Computed values

Q: What does r2SCAN+U give for cubic Ba₂CrSbO₆ [Fm3̄m]?
A: The net spin moment is 0.00 μ_B/atom.

Task: estimate the r2SCAN+U result for eldfellite (NaFe(SO₄)₂).
Answer: net spin moment 0.00 μ_B/atom

Q: What does r2SCAN+U give for monoclinic CaFe₃O(PO₄)₃ [P2₁/m]?
A: The net spin moment is 0.25 μ_B/atom.

Task: estimate the r²SCAN result for tetragonal strontium gadolinium aluminum oxide SrGd₂Al₂O₇ [I4/mmm].
Answer: net spin moment 0.00 μ_B/atom